Computed values

1. WPt₁₄Pd (space group P4/mmm, No. 123): PBEsol+DMFT largest lasting magnetic moment of any d shell in the paramagnetic regime 0.065 μB, max. instantaneous d moment 0.748 μB
2. CdHg2Te3 (space group Cmc21): LDA computed bandgap energy 0.00 eV
3. LaSeCl (space group Pnma, No. 62), (100)-oriented surface, film 15.0 angstroms in thickness: TASK ionization energy 5.98 eV
4. Tl₂ZrSe₃ (space group P2₁/m, No. 11), (010)-oriented surface, film 8.0 angstroms in thickness: r2SCAN+rVV10 (remark: doubtful: it includes the strain energy of another functional's geometry) surface energy γ 0.45 J/m2
5. Pt₂NiAl₄ (space group R3̄m, No. 166), (101̄0)-oriented surface, film 3.6 angstroms in thickness: r2SCAN+rVV10 DOS near E_F (about ±0.2 eV) 0.540 states/eV per atom
6. Zr4Ti2NbN7 (space group R-3m): r2SCAN-L DOS near E_F (about ±0.4 eV) 0.405 states/eV per atom
7. CuTa₂O₆ (space group Immm, No. 71), tungsten-on-tantalum substitution (W_Ta), 1/8 substitution: r2SCAN+D3(BJ)-ATM total spin magnetic moment of the cell 3 μB, max. atomic spin moment m_s 0.554 μB
8. SrIr2Zn (space group R-3m), Fe substituting for Ir, 1 in 16: PET-OMat-S (machine-learned potential) substitution energy E_sub 0.51 eV
9. Sc12Ga2AlZn (space group Imm2): r2SCAN mass density 3.764 g cm⁻³, average distance from each atom to its closest neighbor 3.033 Å, lattice parameter along the a axis 6.267 Å, length of lattice vector b 9.995 Å, c 10.86 Å, average bond length from Al to its 12 closest atoms 3.091 Å
10. MgTiIrPt (space group I4̄m2, No. 119), (100)-oriented surface, film 6.2 angstroms in thickness: HSE06 DOS near E_F (about ±0.2 eV) 0.522 states/eV per atom
11. SnGeSSe₃ (space group Cm, No. 8), two-dimensional (2D) nanosheet, 1 layer thick: PET-MAD-S 1.6+D3(BJ) (machine-learned potential) E_form -0.25 eV/atom
12. Y₆MoSb₂ (space group P6̄2m, No. 189), (101̄0)-oriented surface, film 7.0 angstroms in thickness: PBEsol computed bandgap energy 0.00 eV
13. SnPt₂SSe₅ (space group P3m1, No. 156), neutral vacancy on the sulfur sublattice (V_S), supercell size: 36 atoms, reference: pure elements: rev-vdW-DF2 (remark: doubtful: it includes the strain energy of another functional's geometry) energy of formation 2.21 eV
14. MnCoPtAl (space group F4̄3m, No. 216), (110)-oriented surface, film 4.2 angstroms in thickness: GAM DOS near E_F (about ±0.2 eV) 1.107 states/eV per atom, max. atomic spin moment m_s 4.025 μB
15. TiAu₂Ga (space group P4/mmm, No. 123), neutral antisite gallium on the gold sublattice (Ga_Au), supercell size: 32 atoms, reference: pure elements: r2SCAN (remark: doubtful: it includes the strain energy of another functional's geometry) energy of formation 0.38 eV
16. RuRhTe₄ (space group P2₁/c, No. 14): PBEsol DOS near E_F (about ±0.4 eV) 0.522 states/eV per atom
17. Ca5Ir3S12 (space group P-62m): vdW-DF-cx (remark: doubtful: it includes the strain energy of another functional's geometry) E_form -1.33 eV/atom
18. RbGaF3 (space group P-1): r2SCAN+D3(BJ)-ATM+SOC (remark: doubtful) m_h* (harmonic average over directions) 5.133 m0
19. Ge2Si5C (space group Cm): r2SCAN lattice parameter along the a axis 9.258 Å, length of lattice vector b 3.671 Å, c 8.895 Å, mass density 3.271 g cm⁻³, average distance from each atom to its closest neighbor 2.154 Å, conventional unit-cell parameter β 90.02 °
20. Fe₂PdAl₂B₂ (space group Cmmm, No. 65), neutral vacancy on the boron sublattice (V_B), cell size N_atoms = 35: HSE06 DOS near E_F (about ±0.4 eV) 0.211 states/eV per atom, spin polarization near E_F 3.75 %, max. atomic spin moment m_s 2.005 μB
21. Co4Pt5Cu (space group P4/mmm), (101) surface, 10.6 Å film: r2SCAN+rVV10 DOS near E_F (about ±0.2 eV) 0.688 states/eV per atom, spin polarization near E_F -47.17 %, max. atomic spin moment m_s 2.245 μB
22. CsLiCdO₂ (space group P1̄, No. 2), (010)-oriented surface, film 5.6 angstroms in thickness: PBEsol EA 2.27 eV
23. Cd₂ZnS₂Se (space group P3m1, No. 156): r2SCAN lattice parameter along the a axis 4.087 Å, c 10.19 Å
24. wurtzite InAs (space group P63mc): TASK effective mass of electrons 0.04 m0 [measured: InAs (phase not stated): electron mass 0.023 m_e (78 K, extrapolated to zero magnetic field from 10-60 kG, cyclotron resonance)]